Crystal & Space group & Case & Theory & Remark & Result \\
\hline
Ru2In3Pb & Pmmm & - & r2SCAN & - & density of states within about 0.4 eV of the Fermi level 0.544 states/eV per atom; energy relative to the Fmmm order 2.074 meV/atom \\
orthorhombic InZr$_{6}$Hf & Cmmm & Cmmm site ordering & PBEsol & doubtful: it relaxed to a cell whose proportions differ from the given one's by over 8% & density of states within about 0.4 eV of the Fermi level 1.222 states/eV per atom; energy relative to the P4/mmm order 10.64 meV/atom \\
paramontroseite VO2 & Pnma & - & r2SCAN & - & density of states within about 0.4 eV of the Fermi level 0.415 states/eV per atom; spin polarisation near the Fermi level 99.93 %; largest spin moment on one atom 0.848 μB \\
orthorhombic W$_{5}$NbTa$_{2}$ & Cmmm & - & r²SCAN+SOC & - & density of states within about 0.4 eV of the Fermi level 0.520 states/eV per atom \\